{"formula": "In", "sg": "Im-3m", "xc": "PBE", "DOS near E_F (about ±0.4 eV) [states/eV per atom]": 0.497, "single-crystal elastic constant C11 [GPa]": 33.11, "single-crystal elastic constant C12 [GPa]": 35.10, "single-crystal elastic constant C44 [GPa]": 8.45}
{"formula": "pyrite-type zinc diselenide(110) slab", "case": "8.8 Å thick", "xc": "PBEsol", "EA [eV]": 4.3}
{"formula": "HfO8Si2Sn", "sg": "No. 1", "xc": "MACE-MPA-0 (machine-learned potential)", "Hill shear modulus [GPa]": 20.91, "modulus of elasticity (Hill average) [GPa]": 51.86, "Γ-point frequency of the computational cell's topmost phonon branch [cm^-1]": 1094, "excess enthalpy over a mechanical mixture of C2 SnSiO4 and C2 HfSiO4 [meV/atom]": 3.072, "polycrystalline Poisson's ratio ν (Hill average)": 0.240, "longitudinal sound velocity v_l (polycrystalline) [km/s]": 4.212}
{"formula": "BGaSb2", "sg": "No. 160", "xc": "PET-OMAD-S (machine-learned potential)", "atomic volume [Å³/atom]": 23}
{"formula": "CdO6Sr5", "sg": "No. 47", "case": "neutral strontium monovacancy (V_Sr) (site 1 of 3), cell size N_atoms = 24", "xc": "PBEsol", "computed largest gap near E_F [eV]": 2.264, "computed energy of the lowest unoccupied state relative to the highest occupied state [eV]": 0.000}
{"formula": "thortveitite (scandium disilicate)", "case": "titanium substitutional on scandium (Ti_Sc), on 1 of 10 sublattice sites", "xc": "r2SCAN", "net μ_spin per cell [μ_B]": 1, "largest local magnetic moment (spin contribution) [μ_B]": 0.725}
{"formula": "As3GaTi2", "sg": "No. 187", "case": "neutral titanium-on-gallium antisite defect (Ti_Ga), relative to the pure elements, supercell of 24 atoms", "xc": "MS2", "remark": "doubtful: it includes the strain energy of another functional's geometry", "formation enthalpy [eV]": -1.9}
{"formula": "Al6P3Sb2As", "sg": "C2", "case": "(100) surface, 6.1 Å film", "xc": "HSE06@PBE", "computed energy gap [eV]": 1.0}
{"formula": "NaMnF4", "sg": "P21/c", "case": "(001) surface, 11.2 Å film", "xc": "PBEsol+U", "magnetic moment [μB/atom]": 0.7}
{"formula": "α-cristobalite-like carbon dioxide(100) slab", "case": "8.2 Å thick", "xc": "LAK", "EA [eV]": 4.1}
{"formula": "2H-silicon(11-20) slab", "case": "9.5 Å layer with hydrogen surface passivation", "xc": "LDA", "EA [eV]": 3.7}
{"formula": "tetrairon nitride", "sg": "No. 221", "xc": "r2SCAN", "DOS near E_F (about ±0.4 eV) [states/eV per atom]": 0.680, "spin polarization around the Fermi energy [%]": -74.78, "largest local magnetic moment (spin contribution) [μ_B]": 3.056, "measured": "ordered moment 3 μB (perovskite type, for Fe, Fe(e) site)"}
{"formula": "PdRu3(111) slab", "sg": "No. 221", "case": "17.5 Å thick", "xc": "MACE-MPA-0 (machine-learned potential)", "surface energy per unit area [J m⁻²]": 1.9}
{"formula": "ordered TiGa0.5Al0.5(110) slab", "sg": "No. 47", "case": "9.2 Å thick", "xc": "PBE", "E_vac − E_F [eV]": 4.1}
{"formula": "Al2CoRu(001) slab", "sg": "No. 4", "case": "4.7 Å thick", "xc": "RPBE", "computed energy gap [eV]": 0.0}
{"formula": "Fe3Mn2(010) slab", "sg": "No. 69", "case": "3.9 Å thick", "xc": "PBEsol", "remark": "doubtful", "DOS near E_F (about ±0.2 eV) [states/eV per atom]": 1.024, "spin polarization around the Fermi energy [%]": -12.81, "largest local magnetic moment (spin contribution) [μ_B]": 2.610}
{"formula": "Al2GaInN8Sc4", "sg": "No. 10", "xc": "r2SCAN", "electron band mass [m_0]": 0.33}
{"formula": "SiSn", "sg": "P3m1", "case": "neutral Si vacancy (site 2 of 3), 24-atom cell", "xc": "r2SCANh", "remark": "doubtful", "net μ_spin per cell [μ_B]": 0.500, "largest local magnetic moment (spin contribution) [μ_B]": 0.106}
{"formula": "orthorhombic platinum silicide(100) slab", "case": "8.4 Å thick", "xc": "PBEsol", "surface energy per unit area [J m⁻²]": 1.8}
{"formula": "β-yttrium pyrosilicate", "sg": "No. 12", "case": "gallium substitutional on silicon (Ga_Si), with 25% gallium", "xc": "r2SCAN", "net μ_spin per cell [μ_B]": 1, "largest local magnetic moment (spin contribution) [μ_B]": 0.466}
{"formula": "GaInO3", "sg": "No. 161", "case": "neutral gallium monovacancy (V_Ga), relative to the pure elements, supercell of 40 atoms", "xc": "LDA", "formation enthalpy [eV]": 9.8}
{"formula": "ordered Hf0.75Ti0.25O2", "sg": "No. 42", "case": "lanthanum substitutional on hafnium (La_Hf) (8-fold site), on 1 of 6 sublattice sites", "xc": "vdW-DF-cx", "remark": "doubtful", "net μ_spin per cell [μ_B]": 0.991}
{"formula": "MoSeTe", "sg": "R3m", "case": "sheet, 2 layers", "xc": "PBE+D3(BJ)", "remark": "doubtful", "electron band mass [m_0]": 0.64}
{"formula": "Cd3S2Se", "sg": "No. 44", "xc": "r2SCAN", "atomic volume [Å³/atom]": 26}